Calculated properties

baddeleyite-type HfO$_{2}$, Lu$_{Hf}$–Ti$_{Hf}$ center, charge 0, spin 1/2, about C1 symmetry, nucleus: Hf with 7 O at 2.04 to 2.23 Å, 2.23 Å from the atom with the most spin
functional: DFT-HSE06
local spin population from Voronoi analysis: -0.010 electrons
p-orbital spin population in the atom's PAW sphere: -0.001 electrons
d-orbital spin population in the atom's PAW sphere: -0.010 electrons